DFT results

## cubic In5 S8 Zn1 (F$\bar{4}$3m, no. 216)
PBEsol results
phonon contribution to the resistivity at T = 300 K along the best-conducting axis: 65.57 μΩ cm
resistivity anisotropy ρ$_{max}$/ρ$_{min}$: 1.00
ρ$_{ph}$(77 K) from Ziman's resistivity formula: 10.42 μΩ cm
temperature coefficient of resistivity (TCR) due to electron-phonon scattering at 300 K: 0.369 % per K
electron momentum relaxation time at 300 K (Drude model): 8.6 fs
Drude plasma frequency ω$_{p}$ from PBEsol: 2.95 eV